First-principles data

| Crystal | Case | Functional | Remark | Result |
|---|---|---|---|---|
| BaTiO3 perovskite | (001) film at 0% biaxial strain, space group R3m | DFT (PBEsol) | not checked against measurements | softest optical mode frequency at Γ (20 atoms per cell, LO-TO splitting not included) 100 1/cm; highest Γ-point optical phonon frequency (20-atom cell, without LO-TO splitting) 768 1/cm |
| amorphous 2:1:2 indium-gallium-zinc oxide | O atom (bonded to 1 In, 1 Ga and 1 Zn; 3.44 Å from the defect) at an O vacancy holding one H (charge +1; as H on metal; the missing O was bonded to 2 In and 2 Zn; nearest metals In at 2.1 Å, In at 2.3 Å, Zn at 2.5 Å, Zn at 3.1 Å and In at 3.7 Å) | LAK on r²SCAN geometries | such values missed their lab check; a learned potential made the glass | ¹⁷O C_Q 3.86 MHz |
| SiBr3Cl_ads → SiBr3_ads + Cl_ads on silicon-terminated TaSi2(10-12) | - | RPBE//rev-vdW-DF2 | only an estimate, as no saddle converged; the reactant is unbound in this method, so this means little | forward activation barrier from the adsorbed reactant 1.00 eV |
| splitting of chemisorbed SiHN(CH3)2 into adsorbed SiN(CH3)2 and a hydrogen adatom on Si-terminated MoSi2(112) with the tetragonal structure | - | harmonic transition-state theory on r²SCAN+rVV10//rev-vdW-DF2 | the same calculation in rev-vdW-DF2 missed its lab check on barriers; a lower path, on which other bonds change too, may exist; the barrier may be too low, as DFT didn't follow the whole path | log10 of the reverse rate constant in s⁻¹ at 300 °C, per site at unit coverages 7.1 |